Computed values

optB88-vdW gives Ba6Au3SbAs2 (Immm) an alloy formation enthalpy from the Fm-3m parent compounds Ba2AuSb and Ba2AuAs of 1.077 meV/atom.